According to DFT-r2SCAN, a neutral lead vacancy (V_Pb) (site 1 of 2) in lead titanium tin oxide (Pb3Ti2SnO9) (Cmm2) (30-atom cell, from the pure elements) (remark: doubtful: it includes the strain energy of another functional's geometry) has a formation energy of 4.8 eV.
At the DFT-r2SCAN level, a neutral As vacancy in chalcopyrite ZnGeAs2 (I-42d) (32-atom cell, from the pure elements) shows a formation energy of 2.2 eV.